Within HSE06+D3, GaSeI in C2/m, monoclinic (in the AlSeI lattice) (remark: without LO-TO splitting) is found to have a highest phonon wavenumber at q = 0 (without LO–TO splitting) of 291 cm^-1.

PbGe₃ in R3̄m, rhombohedral was studied in DFT-HSE06, where its DOS within ~0.2 eV of EF equals 0.069 states/eV per atom.

Zn4Se3Te in Cm was studied in DFT-HSE06, where its average bond length from Zn to its 4 closest atoms equals 2.520 Å.

Within DFT-r2SCAN, InIrHfMg in F4̄3m, cubic is found to have a cell volume per atom of 18.1 Å3/atom.

Within DFT-PBEsol, Sr2CuIn3 in Cm is found to have a cell volume per atom of 26.5 Å3/atom.

Tl₂CuAgSe₄ in I4̄2m, tetragonal was studied in PET-OMat-S (machine-learned potential), where its ΔEf equals -0.22 eV atom⁻¹.

Sn₂Pb₃Se₂Te₃ in Imm2, orthorhombic was studied in DFT-r2SCAN, where its length of lattice vector a equals 4.463 Å, its lattice constant b equals 6.358 Å, its unit-cell parameter c equals 22.40 Å, its density equals 7.314 g/cm³ and its mean NN distance equals 3.105 Å.

Within DFT-r2SCAN, Sn₃ZrS₈ in R3̄m, rhombohedral is found to have a calculated Eg of 0.98 eV.

Within evGW0@r2SCAN, Ga₂InP₂As in I4̄m2, tetragonal (under 1 GPa pressure) is found to have a calculated Eg of 1.81 eV.

Ga₂CrTe₄ in P3̄m1, trigonal was studied in r2SCAN+rVV10, where its magnetic moment equals 0.54 μ_B/atom.

PbLi₂GeTe₃Se in Cm, monoclinic was studied in DD-r2SCANH, where its calculated Eg equals 1.73 eV.

Within DFT-PBEsol, Ga₂AlMn₆V₃ in Immm, orthorhombic (remark: doubtful) is found to have a ΔEf of -0.28 eV atom⁻¹.